Calculated properties

Q: What does r2SCAN + T-matrix and Boltzmann transport give for Cr on the In site (Cr_In) in bixbyite In₂O₃ [No. 206] (C2-symmetric In site, charge +1, 2 unpaired electrons, no free-carrier scattering, 1e20 defects/cm³) (remark: this method missed its lab check on dopants that give free carriers; the defect's scattering is probably a little low; leaves out scattering by the defect's spin or reorientation)?
A: The mean defect scattering rate of 0.5 THz phonons is 0.012 ns⁻¹, the mean defect scattering rate of 1 THz phonons is 0.21 ns⁻¹, the mean defect scattering rate of 1.5 THz phonons is 1.1 ns⁻¹, the mean defect scattering rate of 2 THz phonons is 4.0 ns⁻¹, the mean defect scattering rate of 3 THz phonons is 28 ns⁻¹ and the mean defect scattering rate of 4 THz phonons is 52 ns⁻¹.

Task: estimate the transition-state theory on ωB97M-V//r2SCAN+rVV10 result for the reaction O-H* + Ru(EtCp)2 → O-Ru(EtCp)* + EtCpH (Ru(EtCp)2 = bis(ethylcyclopentadienyl)ruthenium) at a full inhibitor layer of butyltrihydroxysilane (bound by Si(nBu)(OH)3 → SiC4H11O3* + H*; 2.8 per nm²), less one molecule per cell, on methylated a-SiO₂ representing SiOCH, with surface densities of 2.8 nm⁻² for Si-CH₃ and 1.4 nm⁻² for OH (1.45 nm² cell, gas at 10 Pa) (remark: not checked against measurements; one patch of a glass that a learned potential made; the slab may have a lower form; with estimated vibrations).
Answer: lg(r_net / s⁻¹) per site, competing pathways excluded, T = 150 °C -24.0, lg(r_net / s⁻¹) per site, competing pathways excluded, T = 250 °C -19.7 and lg(r_net / s⁻¹) per site, competing pathways excluded, T = 350 °C -16.7

Q: What does transition-state theory on r2SCAN+rVV10 give for HfCl4 adsorbed on a full inhibitor layer of bis(dimethylamino)dimethylsilane (bound by SiMe2(NMe2)2 → SiC4H12N* + C2H6N*; 1.1 per nm²) on bare TiN(100) (1.78 nm² cell, gas at 10 Pa) (remark: not checked against measurements; its electronic state is in doubt; with estimated vibrations)?
A: The log10 of the equilibrium site occupancy (fraction of sites) by the intact molecule at 250 °C, neglecting reactions is 0.0.

Q: What does binary-encounter-Bethe (BEB) theory on Hartree-Fock orbitals with an ωB97M-V threshold give for gaseous PdH2 (name: palladium dihydride) (remark: not checked against measurements; Hartree-Fock's electronic state may differ from DFT's; a species has a lower, rearranged form)?
A: The maximum total electron-impact ionization cross section is 5.92 Å² and the peak position of the electron-impact ionization cross section is 78 eV.

Q: What does RPBE//r2SCAN+rVV10 give for the etch step (*Si)2(*SiH)Si(OH) + HCl(g) → (*Si)(*SiH)SiCl(OH) + *SiH (HCl breaking the Si-Si back bond) on Si(100)-(2×1) with one OH and one H on each dimer, all OH on the same side of the dimer row (1.18 nm² cell) (remark: r2SCAN+rVV10 missed its lab check on barriers; a lower path may exist)?
A: The activation barrier relative to the adsorbed state is 2.38 eV, the transition-state energy vs. reactants at infinite separation is 2.31 eV and the barrier height for the reverse reaction is 2.16 eV.

Q: What does r2SCAN+rVV10 give for ferroelectric orthorhombic (Pca2_1) ZrO₂(001) sandwiched between short-circuited Ni-terminated NiSi₂(001) electrodes (8 cation planes thick, fluorite-type NiSi2 strained to fit the film, abrupt single-domain model, polarization counted from cubic fluorite) (remark: not checked against measurements; the electrode is strained by up to 5.8%)?
A: The out-of-plane polarization at the film center normalized to the bulk value is 110 %.

Q: What does HSE06 on r2SCAN+rVV10 geometries give for multilayer MoSe₂ with 5 layers in AbA-CaC-AbA-CaC-AbA registry (sites lettered from the bottom, anions in capitals) (remark: not checked against measurements)?
A: The ΔV (electrostatic potential averaged over atomic sites, layer 2 − layer 1, counted from the bottom) is 52.9 mV, the ΔV (electrostatic potential averaged over atomic sites, layer 3 − layer 2, counted from the bottom) is -44.7 mV, the ΔV (electrostatic potential averaged over atomic sites, layer 4 − layer 3, counted from the bottom) is 44.7 mV and the ΔV (electrostatic potential averaged over atomic sites, layer 5 − layer 4, counted from the bottom) is -52.9 mV.

Task: estimate the RPBE ΔSCF on r2SCAN+rVV10 geometries result for a C atom (in C6H13S; bonded to 2 H and 2 C; one of 4 alike) of reacted HexSH (split into C6H13S (on Mo) and H (on Mo)) on bare Mo(110) (coverage 0.89 per nm²) (remark: its lab check passed, but had no case like this; other products may be lower).
Answer: BE(C 1s) relative to the Fermi edge with single-line experimental calibration 284.65 eV

Task: estimate the ωB97M-V//PBE0-D3(BJ) result for gaseous CoCp(C2H4)(CO).
Answer: ground-state 2S+1 1

Task: estimate the HSE06 hybrid DFT result for La on the In site (La_In) in monoclinic InAl₇N₈ [No. 8] (an ordered alloy).
Answer: r_min(La–N), charge state q = +1 2.23 Å, off-centre displacement of the La atom at charge +1 0.18 Å, r_min(La–N), charge state q = 0 2.25 Å and off-centre displacement of the La atom at charge 0 0.04 Å

Q: What does r2SCAN meta-GGA give for the (31-43) twin boundary in Mg-type Zr (remark: r2SCAN puts another bulk phase lower; may depend on the cell's size; the boundary is a wide layer)?
A: The largest cavity radius, center to nearest nucleus is 2.25 Å.

Task: estimate the a collision-limit estimate on r2SCAN-D4//PBE0-D3(BJ) result for the gas-phase reaction P(OH)3 → P(OH)2 + OH (remark: not checked against measurements).
Answer: log10 of an upper bound on the high-pressure rate constant in s⁻¹ at 200 °C -28.0, log10 of an upper bound on the high-pressure rate constant in s⁻¹ at 300 °C -19.9 and log10 of an upper bound on the high-pressure rate constant in s⁻¹ at 400 °C -14.2

Q: What does ωB97X-D3(BJ) give for the gas-phase reaction CH3CH2SH + Si(O)(OSiH3)2 → Si(OH)(OSiH3)2(SCH2CH3) (second reactant: a molecular model of a silanone, which is an Si=O; surface modeled: silica)?
A: The entropy change of the reaction at 298 K and 1 bar is -182.2 J/(mol K) and the ΔZPE of reaction is 12.2 kJ mol⁻¹.

Task: estimate the PBEsol ΔSCF on r2SCAN+rVV10 geometries result for a surface Al atom (bonded to 3 O, and to F of the adsorbate; 0.6 Å above the adsorbate-free surface's top heavy atom) beside intact adsorbed WF6 on Al₂O₃(0001) (α phase, clean surface) (coverage 0.73 per nm²) (remark: its lab check passed, but had no case like this; partly dissociated, with a bond stretched by over 18%; at best metastable, as a reacted form is lower; a bond of the surface opens).
Answer: XPS chemical shift of Al 2p3/2 from the substrate component 0.81 eV

Task: estimate the transition-state theory on r2SCAN+rVV10 result for the reaction N-H* + RuCp2 → N-Ru(C5H5)* + CpH (RuCp2 = bis(cyclopentadienyl)ruthenium) on NH₂/NH₃-terminated AlN(0001), with NH₂ on 3/4 and NH₃ on 1/4 of the topmost Al atoms (1.00 nm² cell, gas at 10 Pa) (remark: this method missed its lab check on sticking probabilities; the polar slab has an unscreened field).
Answer: lg(r_net / s⁻¹) per site, competing pathways excluded, T = 150 °C -35.0, lg(r_net / s⁻¹) per site, competing pathways excluded, T = 250 °C -28.2, lg(r_net / s⁻¹) per site, competing pathways excluded, T = 350 °C -23.6 and lg(r_net / s⁻¹) per site, competing pathways excluded, T = 450 °C -20.2

Q: What does r2SCAN + Landauer transport give for the O interstitial at the (2 -3 5)/(-1 0 -1) asymmetric GB (104°) of NiSi (MnP structure) (site ranked 1 of 156 from the most stable by a learned potential, 0.79 solute atoms per nm²) (remark: this method missed its lab check on pure metals' clean boundaries; may depend on the cell's size; may not be converged)?
A: The RA_doped − RA_clean is 0.010 fΩ m², the resistance-area product is 1.95 fΩ m², the average probability that an electron coming from the (2 -3 5) grain is reflected is 52.1 %, the average probability that an electron coming from the (-1 0 -1) grain is reflected is 55.7 % and the area-normalized Landauer conductance is 0.2766 ×10¹⁵ S/m².